According to CCSD(T)//ωB97X-D3(BJ), the gas-phase dissociative ionization e⁻ + Mo(O)HCl → Mo(O)H⁺ + Cl + 2 e⁻ (remark: not checked against measurements; some of this molecule's thresholds have a large triples correction) has an Eth (thermochemical, 0 K) of 12.51 eV.
At the r2SCAN-D4//ωB97X-D3(BJ) level, the gas-phase dissociative electron attachment e⁻ + YH(OMe)2 → Y(OMe)2 + H⁻ (remark: not checked against measurements) shows an Eth (thermochemical, 0 K) of 2.12 eV.
According to PBE0-D3(BJ)//ωB97X-D3(BJ), Br atom loss on electron ionization of gaseous SbOBr3 leaving a rearranged SbOBr2⁺ cation and 2 free electrons (remark: not checked against measurements) has an Eth (thermochemical, 0 K) of 10.94 eV.
According to ωB97M-V//ωB97X-D3(BJ), the gas-phase ion-pair formation e⁻ + WCpH2 → WCpH⁺ + H⁻ + e⁻ (remark: not checked against measurements; a ground state's spin is unsure) has an Eth (thermochemical, 0 K) of 8.66 eV.